reaction [TeO(OH)2(H2O)2] + C2H2O4 ⇌ [Te(C2HO4)(OH)3(H2O)2] in aqueous solution, ligand, in any protonation state: oxalate
functional: PBE0-D3(BJ)/SMD//B3LYP-D4 with 12 explicit outer waters
remark: not checked against measurements, and ωB97M-V/SMD's mean absolute error on binding constants is 2.5 log units
log10(Keq) at T = 25 °C: 0.8

the aqueous equilibrium [Hf(OH)4(H2O)2] + C6H9N3O2 ⇌ [Hf(C6H8N3O2)(OH)3(H2O)] + 2 H2O, ligand, in any protonation state: L-histidinate
functional: ωB97M-V/C-PCM//B3LYP-D4 with no outer waters
remark: not checked against measurements, and ωB97M-V/SMD's mean absolute error on binding constants is 9.3 log units
log10(Keq) at T = 25 °C: 10.2

the aqueous equilibrium [TaO(OH)4(H2O)]⁻ + C2H6O2 ⇌ [Ta(C2H4O2)(OH)4]⁻ + 2 H2O, ligand, in any protonation state: ethylene glycol
functional: ωB97M-V/SMD//B3LYP-D4 with 12 explicit outer waters
remark: not checked against measurements, and ωB97M-V/SMD's mean absolute error on binding constants is 2.5 log units
log10(Keq) at T = 25 °C: 4.8
standard Gibbs free energy of reaction at 25 °C: -27.5 kJ/mol

the aqueous equilibrium [Ti(C5H7O2)(OH)3(H2O)] + C5H8O2 ⇌ [TiO(C5H7O2)2(H2O)] + 2 H2O, ligand, in any protonation state: acetylacetonate
functional: LC-ωPBE-D3(BJ)/SMD//B3LYP-D4 with no outer waters
remark: not checked against measurements, and ωB97M-V/SMD's mean absolute error on binding constants is 9.3 log units
log10(Keq) at T = 25 °C: 3.2

the aqueous equilibrium [Sn(C2O4)(OH)2(H2O)2] + C2H2O4 ⇌ [Sn(C2O4)2(H2O)2] + 2 H2O, ligand, in any protonation state: oxalate
functional: LC-ωPBE-D3(BJ)/SMD//B3LYP-D4 with no outer waters
remark: not checked against measurements, and ωB97M-V/SMD's mean absolute error on binding constants is 9.3 log units
log10(Keq) at T = 25 °C: 2.9

aqueous reaction [WO3(OH)]⁻ + C2H6O2 → [WO2(C2H4O2)(OH)(H2O)]⁻, ligand, in any protonation state: ethylene glycol
functional: r2SCAN-D4/SMD//B3LYP-D4 with no outer waters
remark: not checked against measurements, and ωB97M-V/SMD's mean absolute error on binding constants is 9.3 log units
log10(Keq) at T = 25 °C: 0.1

the aqueous equilibrium [Pt(OH)4(H2O)2] + C2H8N2 ⇌ [Pt(C2H8N2)(OH)4] + 2 H2O, ligand, in any protonation state: ethylenediamine
functional: LC-ωPBE-D3(BJ)/SMD//B3LYP-D4 with no outer waters
remark: not checked against measurements, and ωB97M-V/SMD's mean absolute error on binding constants is 9.3 log units
log10(Keq) at T = 25 °C: 32.2